RbTlTe (P21/m, No. 11)
functional: r2SCAN+rVV10
B_0: 18 GPa

V4TcAs4 (I4/m, No. 87)
functional: r2SCAN
B_0: 127 GPa

CsTiF4 (P4/mmm)
functional: r2SCAN+rVV10
B_0: 54 GPa

CuVO3 (Im-3, No. 204)
functional: r2SCAN
B_0: 242 GPa